hydroxylated α-cristobalite SiO2(101) with 4.9 single silanols per nm², reaction O-Co(iPr-amd)* + H2O → O-Co(OH)* + HiPr-amd (co-reactant's ligand exchange; following O-H* + Co(iPr-amd)2 → O-Co(iPr-amd)* + HiPr-amd; the grafted Co is bonded to one O and one OH of the surface; iPr-amd = N,N'-diisopropylacetamidinato), 1.63 nm² simulation cell by rev-vdW-DF2//r²SCAN+rVV10 (remark: not checked against measurements; the reference surface isn't in its lowest form; the reference surface relaxed to a lower form) => adsorption energy before reaction (negative if bound) -0.75 eV, reaction energy (from the separated reactants to the separated products) 0.73 eV, reaction energy (from the separated reactants to the separated products, at the best site found) 0.45 eV, reaction energy (from the separated reactants to the adsorbed products, before desorption) -0.83 eV, desorption energy of the gaseous product 1.56 eV